First-principles data

formula	space group	system	theory	remark	result
AgHg2GaS4	I-42m	+2% biaxial strain in the (001) plane	HISS+SOC	-	calculated band gap Eg 1.69 eV
B2 Li2 S1 Se1 Te2	C2	-	r²SCAN	-	lowest zone-center optical phonon frequency (negative if imaginary) 87.34 1/cm; average high-frequency dielectric constant 6.539; n∞ (orientational average) 2.557
PdSn2 intermetallic	Fm-3m	-	PET-OMAD-S (machine-learned potential)	-	arithmetic mean of the Voigt and Reuss shear moduli 14.30 GPa; modulus of elasticity (Hill average) 40.67 GPa; c11 115.8 GPa; c12 73.12 GPa; c44 10.89 GPa; polycrystalline Poisson's ratio ν (Hill average) 0.422
YCuGa2Al4 intermetallic	P4/mmm	-	PBEsol	-	formation energy -0.33 eV per atom
InSnAs	F-43m	-	LDA	-	cell volume per atom 27.7 Å^3/atom
NbAg4 intermetallic	I4/m	ε_biax = -3% in the (001) plane	BEEF-vdW	-	density of states N(E) averaged over approximately EF ± 0.2 eV 0.945 states/eV per atom; energy difference ΔE with respect to the unstrained lattice 9.831 meV/atom; half-trace of the in-plane stress tensor (compression negative) -3.383 GPa
Pb1 Se1 Sn1 Te1	P21/m	[100], [010] shear strain component = +3.6%	MS2	-	calculated minimum direct band gap 0.264 eV
In2GaAl2Sb5	Imm2	-	LDA	-	lowest zone-center optical phonon frequency (negative if imaginary) 40.11 1/cm
AuCrO2	R-3m	on the lattice of AuNiO2	BEEF-vdW	-	magnetic moment 0.75 μB/atom
Au3Ag2Sn	R32	-	r²SCAN	-	formation energy -0.03 eV per atom
Bi1 I2 Sb1 Te2	Pm	-	r²SCAN+D4	-	cell volume per atom 37.9 Å^3/atom
Br1 Cl5 Cs1 Ti1 Tl1	Imm2	-	r²SCANh	-	cell volume per atom 29.2 Å^3/atom
MgBi2O6	P42/mnm	+3% uniaxial strain along [001]	PBEsol	-	lowest zone-center optical phonon frequency (negative if imaginary) 66.03 1/cm
BaIr2Sn2	I4/mmm	-	r²SCAN	-	lowest zone-center optical phonon frequency (negative if imaginary) 75.56 1/cm
La2CdO2 (lanthanum cadmium oxide)	I4/mmm	-	PET-OMat-S (machine-learned potential)	without LO-TO splitting	highest optical phonon frequency at Γ 368 1/cm
MgLaPd2	P4/mmm	-	PBEsol	-	average Fermi velocity 5.207 10⁵ m/s; arithmetic mean of the Voigt and Reuss shear moduli 24.29 GPa; modulus of elasticity (Hill average) 66.52 GPa; c11 96.70 GPa; c12 68.09 GPa; c13 75.12 GPa
Ge3 In2 S6	R3m	-	vdW-DF2	doubtful: it includes the strain energy of another functional's geometry	formation energy -0.43 eV per atom
BiAlS3 (bismuth aluminum sulfide)	P21/m	-	PET-OMAD-S (machine-learned potential)	-	arithmetic mean of the Voigt and Reuss shear moduli 17.41 GPa; modulus of elasticity (Hill average) 45.47 GPa; polycrystalline Poisson's ratio ν (Hill average) 0.306; isotropic aggregate VP 3.596 km/s; transverse elastic wave velocity in the polycrystal 1.902 km/s; θD from elastic constants 222.8 K
TiSnPtSe6 (titanium tin platinum selenide)	P3m1	ε_biax = +3.6% in the (0001) plane	rev-vdW-DF2	-	cell volume per atom 24.3 Å^3/atom
MgHgO2 (magnesium mercury oxide)	R-3m	+2% uniaxial deformation along [1-100]	PBEsol	-	lowest zone-center optical phonon frequency (negative if imaginary) 128.2 1/cm
Ta3Fe3Ni3AlGa2	Imm2	-	HISS	-	magnetic moment 0.50 μB/atom
Mg2 Se3 Te1 Zn2	Cm	-	r²SCAN	-	formation energy -0.90 eV per atom
Sn2TiS2Se4	P3m1	-	PET-OMAD-S+D3(BJ) (machine-learned potential)	-	lowest zone-center optical phonon frequency (negative if imaginary) 28.68 1/cm
Ta3Ru intermetallic	Immm	-	LDA	-	density of states N(E) averaged over approximately EF ± 0.2 eV 0.543 states/eV per atom; average Fermi velocity 5.267 10⁵ m/s